We ran rVV10 on TiPt3S4Se4 (P2/m) and found that its average volume per atom is 20.9 Å³ per atom.

When vacancy-ordered double perovskite cesium hexachloroplumbate(IV) is calculated with HSE06@PBE, the calculated VBM–CBM gap is 2.55 eV.